[HSE06] alpha-quartz GeO₂, N–Y complex (N(O)–Y(Ge)), most stable configuration of each charge state (remark: the pair may not be bound; the supercell may bias an open shell's anisotropy; a charge isn't stable at this strain; not checked against measurements): (-1/-2) charge transition level above the VBM at -2% biaxial strain in the (001) plane = 3.408 eV